compound & symmetry & functional & result \\
\hline
LiInBr2 & P4/mmm & AM05 & calculated band gap 1.2 eV \\
orthorhombic W$_5$Mo$_2$ & Fmmm & MACE-MPA-0 (machine-learned potential) & volume 16 Å³ per atom \\